Computed values

crystal	case	theory	remark	a_iso(²⁷Al) [MHz]	²⁷Al anisotropic hyperfine constant b (A∥ = a + 2b) [MHz]
w-aluminum nitride	Sb at the N position (SbN), charge +1, spin 1/2, about C3v symmetry, nucleus: Al with 4 N at 1.88 to 1.90 Å, 3.56 Å from the atom with the most spin, mean of 6 alike	r2SCAN on HSE06 geometries	the isotropic part lacks core polarization	-2.57	0.26